{"compound": "HfO2", "space_group": "Pca21", "system": "Ta on Hf's site, charge -1, spin 1, about C1 symmetry, nucleus: Hf with 7 O at 2.05 to 2.26 Å, 3.51 Å from the atom with the most spin", "method": "HSE", "remark": "hardly checked against measurements for such a metal; the electron may be partly the host's own; the isotropic part lacks core polarization", "smallest-magnitude principal value of the ¹⁷⁷Hf hyperfine tensor [MHz]": 5.23, "¹⁷⁷Hf HFC principal value Aii (second largest in magnitude) [MHz]": 5.52, "largest-magnitude principal value of the ¹⁷⁷Hf hyperfine tensor [MHz]": 6.04}
{"compound": "Mn_4/TaC(100) (clean surface)", "system": "lowest-energy structure lying parallel to the surface", "method": "r2SCAN+rVV10", "r_min(Mn-Mn) within the cluster [angstrom]": 2.74, "distance to the nearest surface C atom [angstrom]": 2.04, "cluster charge by Bader (QTAIM) partitioning [e]": 1.09, "total Hirshfeld spin moment of the cluster [μB]": 0.0, "cluster adhesion energy referenced to the unrelaxed gas-phase cluster in its supported shape (positive means bound) [eV]": 8.94}
{"compound": "one Ag solute atom at a substitutional site 2.0 Å under the FM Ni(111) surface", "method": "r2SCAN+rVV10 on rescaled rev-vdW-DF2 geometries", "remark": "the same calculation in rev-vdW-DF2 missed its lab check on pure metals", "substitution energy ΔE_sub (Ag source: solid Ag, Ni sink: bulk ferromagnetic Ni) [eV]": 1.32, "ΔE_seg (this site minus the equivalent site at 4.0 Å depth) [eV]": -0.03}
{"compound": "Ru", "space_group": "P63/mmc", "system": "ordered alloy with W on 1 of 16 Ru sites, neutral Ru15W cell of symmetry P-6m2, in tension along [0001], other stresses relaxed", "method": "r²SCAN", "strain perpendicular to both the pulling direction and [2-1-10] at 14.1% axial extension [%]": -2.6, "strain perpendicular to both the pulling direction and [2-1-10] at 14.4% axial extension [%]": -2.6, "strain perpendicular to both the pulling direction and [2-1-10] at 15% axial extension [%]": -2.8}
{"compound": "Te on S's site beside a vacancy of S across the layer in free-standing monolayer 2H-MoS2", "method": "r2SCAN+rVV10", "remark": "such values missed their lab check", "(+/0) CTL above the VBM [eV]": -0.23, "(+/0) CTL below the CBM [eV]": 2.00, "defect level ε(+1/0) with respect to the vacuum level [eV]": -6.39, "(0/-) CTL above the VBM [eV]": 1.55, "(0/-) CTL below the CBM [eV]": 0.22, "defect level ε(0/-1) with respect to the vacuum level [eV]": -4.61}
{"compound": "monoclinic As2Te3", "system": "substitutional potassium impurity at the arsenic site, 4i Wyckoff site, 3 Te neighbours, mean distance 2.67 Å, chemical potentials set to the elemental phases", "method": "HSE", "remark": "a lower state may be missing; not converged with the cell's size; not checked against measurements", "defect formation energy at the valence band maximum (q = 0) [eV]": -0.69}
{"compound": "a single Cu adatom at a close-packed step of Pd(100)", "method": "r2SCAN+rVV10", "remark": "the slab's magnetism may be an artefact", "E_step − E_terrace (adatom at the lower step edge) [eV]": -0.333}
{"compound": "amorphous Ga-Zn oxide (Ga:Zn = 5:1)", "system": "Ga atom (bonded to 4 O; 3.91 Å from the defect) at an O vacancy holding one H (charge -1; as H on metal; the missing O was bonded to 3 Ga and 1 Zn; nearest metals Ga at 1.6 Å, Ga at 1.7 Å, Ga at 2.3 Å, Zn at 2.6 Å and Ga at 3.4 Å)", "method": "r²SCAN", "remark": "not checked against measurements; a learned potential made the glass; metals trap two of the electrons; without the cell's charged background, about 0.2 eV higher per unit of positive charge; with the core hole its sign may differ", "Ga 1s binding energy shift without final-state effects, relative to the Ga average in the defect-free film [eV]": 0.13, "initial-state contribution to the Ga 1s binding energy shift, referenced to the same atom with no defect present [eV]": -0.03}
{"compound": "layered hexagonal Zn0.67Mg0.33O (flatness imposed) with an S content of 2.08% on the anion sublattice", "system": "stress-free, Zn32Mg16O47S SQS supercell, one configuration", "method": "HSE06 on r2SCAN+rVV10 geometries", "remark": "this method missed its lab check", "calculated electronic band gap (counting any defect levels) [eV]": 3.15}
{"compound": "β-Ga2O3", "system": "substitutional tin impurity at the gallium site paired with a substitutional zinc impurity at the gallium site, most stable configuration of each charge state", "method": "r²SCAN", "remark": "not checked against measurements", "P_min (q = 0), lowest principal value of the elastic dipole tensor Pij (P > 0 for expansion) [eV]": 9.7, "intermediate eigenvalue of the elastic dipole tensor in charge state 0 (positive for lattice expansion) [eV]": 11.3, "largest principal value of the elastic dipole tensor in charge state 0 (positive for lattice expansion) [eV]": 12.3}
{"compound": "wurtzite GaN", "space_group": "P63mc", "system": "B on Ga's site next to Li on Ga's site, charge -1, spin 1/2, about C1 symmetry", "method": "PBEsol on HSE06 geometries", "net unpaired spin on all boron atoms combined [electrons]": -0.01, "net unpaired spin on all gallium atoms combined [electrons]": 0.01, "net unpaired spin on all lithium atoms combined [electrons]": 0.01, "net unpaired spin on all nitrogen atoms combined [electrons]": 0.98}
{"compound": "B4 ZnO", "system": "substitutional copper impurity at the zinc site paired with a substitutional magnesium impurity at the zinc site, charge +1, spin 1, about C1 symmetry, nucleus: O with 1 Cu at 1.90 Å and 3 Zn at 2.04 to 2.05 Å, 1.9 Å from the atom with the most spin", "method": "r2SCAN on HSE06 geometries", "nuclear quadrupole coupling constant of ¹⁷O [MHz]": -3.89, "net unpaired spin inside the atomic Voronoi polyhedron [electrons]": 0.221}